When Co₃GaAl₂ in P4/mmm is calculated with HSE06, the energy of formation is -0.33 eV/atom.
When half-Heusler TaPtGa is calculated with PBEsol (remark: without LO-TO splitting), the top optical phonon is 201 cm-1.
We ran r2SCAN on Mg₂NbAg₃ in P4/mmm and found that its resistivity from phonons at 300 K (in the basal plane) is 9.490 μΩ cm, its resistivity from phonons at 300 K (along c) is 23.46 μΩ cm and its electrons' mean free path at 300 K is 11.45 nm.
We ran r2SCAN on ordered Sr₀.₂₅Ca₀.₇₅AuP in C2/m and found that its energy of formation is -1.02 eV/atom.
When CdHgO2 in P63/mmc is calculated with r2SCAN, the energy of formation is -0.85 eV/atom.
When TaMo₃ in Fm-3m is calculated with MACE-MPA-0 (machine-learned potential) (remark: without LO-TO splitting), the top optical phonon is 222 cm-1.
We ran r2SCAN-L on Cu₃PtCd₈ in Pm-3m and found that its density of states within about 0.4 eV of the Fermi level is 0.408 states/eV per atom and its energy of mixing from PtCd2 and CuCd2 in the Fm-3m structure is 9.410 meV/atom.
We ran PET-OMat-S (machine-learned potential) on Ni₂Cu₂Al in I4/mmm (remark: without LO-TO splitting) and found that its top optical phonon is 327 cm-1.
We ran HSE06 on Mg₂MnHgTe₄ in P3m1 (on the lattice of Mg2CdHgTe4) and found that its lowest optical phonon at the zone centre (negative if imaginary) is 24.28 cm⁻¹.
We ran PBEsol on ZnIn₂TiO₆ in R3 (-4.5% uniaxial strain along [0001], other dimensions held) and found that its lowest optical phonon at the zone centre (negative if imaginary) is 126.0 cm⁻¹, its mean electronic relative permittivity is 5.550, its long-wavelength refractive index (mean over directions) is 2.356 and its birefringence (extraordinary less ordinary index) is -0.158.
When KBSiS4 in I-4 is calculated with PET-OMAD-S (machine-learned potential), the volume is 22.0 Å³/atom.
We ran PBEsol on MnRe₃Ga₄Si₄ in I4mm (+3% uniaxial strain along [110]) and found that its lowest optical phonon at the zone centre (negative if imaginary) is 100.7 cm⁻¹.
When NaCd₂InSeS₃ in Cm is calculated with PET-MAD-S 1.6 (machine-learned potential), the volume is 26.7 Å³/atom.
When A15 V₃Sb is calculated with revTPSS, the density of states within about 0.2 eV of the Fermi level is 0.612 states/eV per atom.
We ran r2SCAN on Ba₂AlTaO₆ in Fm-3m (on the lattice of Sr2AlTaO6) (remark: without LO-TO splitting) and found that its top optical phonon is 860 cm-1.
We ran TASK on RbCdPO₄ in I-4 and found that its calculated band gap is 5.49 eV.